First-principles data

## Fe5Co (Cmmm), (010) surface
DFT (r2SCAN) results
γ_surf: 2.60 J/m2

## chromium(II) orthosilicate (Fddd)
hybrid DFT (HSE06) results
largest site-resolved magnetic moment: 3.01 μB
magnetic polarization J: 0.00 T
E(lowest non-FM order) − E(FM): -136 meV per magnetic atom

## Ge3 Se1 Th4 (I4/mmm)
DFT (r2SCAN) results
bulk modulus K: 94 GPa

## Mg1 Sb2 Te4 (R-3m)
diffusion Monte Carlo on cohesion (with LDA's fixed nodes, against r²SCAN+rVV10) results
DMC correction to E_coh: -0.08 eV atom⁻¹

## LiIr3 (Imm2)
DFT (r2SCAN) results
total magnetic moment per atom: 0.00 Bohr magnetons per atom

## Ti3GaC2 MAX phase, double counting: fixed, bands: r2scan, kelvin: 600
r²SCAN+DMFT at 600 K with a fixed double counting results
magnetic-ion contribution to the states at the poorer edge of the DMFT gap (0 if there is no gap or a wide band sets it): 0.00 %

## N6 W1 Zr3 (Cmc21)
DFT (r2SCAN) results
total magnetic moment per atom: 0.00 Bohr magnetons per atom

## In1 Rh7 (Fm-3m)
DFT (r2SCAN) results
G: 126 GPa
Young's modulus E: 324 GPa